Calculated properties

Calculations on HfSn2O6 (P-31m) with LC-ωPBE yield an atomic volume of 11.9 Å3/atom.
With SCAN+rVV10, we obtain for Hf2InN2 (P2/m) an atomic volume of 16.1 Å3/atom.
Calculations on ZrRuAl2 (F-43m) with DFT (r2SCAN) yield an atomic volume of 15.9 Å3/atom.
Calculations on TiIrAl (P-62m) with optB86b-vdW yield an atomic volume of 15.1 Å3/atom.